Computed values

| formula | space group | method | result |
|---|---|---|---|
| Ag$_3$Pd$_3$Te$_8$ | No. 166 | r2SCAN+rVV10 | states at the Fermi level 0.69 per eV per atom |
| CaYb$_2$O$_4$ | No. 62 | r2SCAN shifted to the HSE06 gap | refractive index at long wavelengths 1.86; electronic permittivity 3.46; refractive index at 589 nm 1.88; birefringence at long wavelengths 0.029; birefringence at 589 nm 0.030; Abbe number 52 |
| La$_2$AgZn$_4$Si$_3$ | No. 115 | DFT (r2SCAN) | nearest neighbours (Zn–Si) 2.43 Å; nearest neighbours (Ag–Zn) 2.55 Å; nearest neighbours (La–Si) 3.23 Å |
| Mg$_3$Ga$_4$ | No. 71 | DFT (r2SCAN) | mean Bader charge (Mg) 1.52 e; mean Bader charge (Ga) -1.14 e |